Calculated properties

## amorphous GaZnO_x (Ga/Zn = 1/1), Zn atom (neighbours O at 1.93, 2.02 and 2.02 Å; nearest metal Zn at 2.65 Å; 1.85 Å from the defect) at an O vacancy holding one H (charge 0; as H on metal; the missing O was bonded to 1 Ga and 3 Zn; nearest metals Zn at 1.8 Å, Ga at 1.9 Å, Zn at 1.9 Å, Zn at 2.0 Å and Zn at 3.7 Å)
HSE06 on r²SCAN geometries results
remark: not checked against measurements; a learned potential made the glass; it may ionize in a larger cell; the isotropic part lacks core polarization; this form is never the stable one in HSE06
isotropic HFCC of ⁶⁷Zn: 376 MHz
principal ⁶⁷Zn hyperfine coupling constant of smallest magnitude: 364 MHz
intermediate-magnitude principal value of the ⁶⁷Zn hyperfine tensor: 365 MHz
largest-magnitude ⁶⁷Zn A-tensor principal component: 400 MHz